First-principles data

formula & symmetry & case & theory & result \\
\hline
K4ZnAs2 & R-3m & - & revPBE & shear modulus (Hill average) 7.91 GPa; Young's modulus (Hill average) 20.63 GPa; elastic constant C11 31.29 GPa; elastic constant C12 11.43 GPa; elastic constant C13 7.91 GPa \\
Mg5HgSTe2Se3 & Cm & (100) in-plane biaxial strain of +1.2% & DFT-PBEsol & mean electron effective mass 0.15 electron masses \\
Pb3CdS4 & R-3m & +3% biaxial strain in the (0001) plane, other dimensions held & SevenNet-0 (machine-learned potential) & energy relative to the unstrained cell 16.12 meV/atom; mean in-plane stress, positive in tension 3.200 GPa \\
titanium(III) nitride & - & under uniaxial strain of +1.5% in the [001] direction & DFT-r2SCAN & density of states within about 0.2 eV of the Fermi level 0.393 states/eV per atom; mean Fermi velocity 7.563 10⁵ m/s \\
ordered Sn0.375Si0.625 & C2/c & under uniaxial strain of -2.4% in the [100] direction & DFT (LDA) & calculated band gap 0.3 eV \\
MgZnSi2O6 & R3 & at 6 GPa & HSE06@PBE & calculated smallest direct gap 7.139 eV \\
Ca3SnCl8 & P3m1 & - & rev-vdW-DF2 & hole mass (harmonic mean over directions) 4.180 m_e \\
W2MoS6 & P3m1 & -1.5% biaxial strain in the (0001) plane & r²SCAN+D3(BJ) & lowest optical phonon at the zone centre (negative if imaginary) 21.61 cm⁻¹ \\